Simulation summary

When Ga4PN3 (P-43m) is calculated with DFT-PBE, the ρ is 5.289 g/cm³, the avg. NN distance rNN is 2.056 angstrom, the unit-cell edge length a is 4.798 angstrom and the mean distance d_avg of the 4 nearest atoms from the N site is 2.030 angstrom.
We ran PET-OMat-S (machine-learned potential) on cubic NiCoAl (F-43m, No. 216) (-0.75% biaxial strain in the (001) plane) and found that its cell volume per atom is 13.6 Å³ per atom.